Formula; Functional; Shortest interatomic distance across the interface [Å]; Dipole potential step across the interface [eV]
tetragonal Mn2Au(001)/cubic calcium telluride (100) interface; r²SCAN+rVV10; 3.33; 1.36
β-W(110)/tetragonal AlInAs2(100) [zincblende (110)] interface; r²SCAN+rVV10; 2.56; -0.408
CsCl-type PrHg(100)/tetragonal tungsten trioxide (001) interface; r²SCAN+rVV10; 2.43; -2.67
tetragonal Ta2Se(001)/cubic cadmium telluride (100) interface; r²SCAN+rVV10; 2.94; -0.478